Simulation summary

Compound, Space group, Case, Theory, Result
Ti4Al2CN, P-3m1, -2.4% isotropic strain within the (10-10) plane, PBEsol, "density of states within about 0.2 eV of the Fermi level 0.436 states/eV per atom; energy relative to the unstrained cell 17.62 meV/atom; mean in-plane stress, positive in tension -9.110 GPa"
Ru2Ir2Co, R3m, +4.5% uniaxial strain along [0001], PBEsol, net moment 0.31 μB/atom
WMnB8, P2/m, -, PBE, density 6.734 g/cm³; mean distance to the nearest neighbour 1.834 Å; lattice constant a 4.834 Å; lattice constant b 2.970 Å; lattice constant c 5.586 Å; β of the conventional cell 90.01 °
NaSrP, P-62m, -1% isotropic strain within the (0001) plane, PET-MAD-S 1.6 (machine-learned potential), lowest optical phonon at the zone centre (negative if imaginary) 91.70 cm⁻¹
Mn3Ge, Pm-3n, -, PBEsol, volume 11.2 Å³/atom
NbFeCoSi, F-43m, [110] axis strained uniaxially by +3%, PBE, density of states within about 0.2 eV of the Fermi level 0.305 states/eV per atom; mean Fermi velocity 2.556 10⁵ m/s; spin polarisation near the Fermi level 87.16 %; largest spin moment on one atom 1.121 μB
Ag2TaNbO6, R-3, -, mBJ, theoretical smallest direct gap 1.755 eV
NbMo3S8, Pmm2, -2.4% isotropic strain within the (010) plane, r2SCAN+D3(BJ), longest distance from S to its first shell of neighbours 2.431 Å; strain normal to the (010) plane 0.861 %
YGa3, P63/mmc, -, PBEsol, density 6.606 g/cm³; lattice constant a 6.197 Å; lattice constant c 4.506 Å; mean distance from the Y site to its 12 nearest neighbours 3.054 Å
SnSi5Ge6, Pmm2, [010] axis strained uniaxially by -0.75%, GFN1-xTB (tight binding), theoretical smallest direct gap 0.323 eV
SrTl, Pm-3m, +2.4% isotropic strain within the (001) plane, PBE, lowest optical phonon at the zone centre (negative if imaginary) 80.80 cm⁻¹
Ba2TiSnO6, P4/mmm, -1.6% isotropic strain within the (100) plane, r²SCAN, "energy relative to the unstrained cell 7.596 meV/atom; mean in-plane stress, positive in tension -5.849 GPa"
W3Mo5N8, P-3m1, at 12 GPa, PBEsol, volume 9.6 Å³/atom
TaSi3C4, P3m1, -, GFN1-xTB (tight binding), bulk modulus 179 GPa
ZrTiS4, P-3m1, +2.4% isotropic strain within the (0001) plane, PBE+D3(BJ), strain normal to the (0001) plane -0.949 %
WMoS2Se2, P3m1, -, PBE+D3(BJ), lattice constant a 3.213 Å; lattice constant c 12.40 Å; density 7.522 g/cm³; mean distance to the nearest neighbour 2.448 Å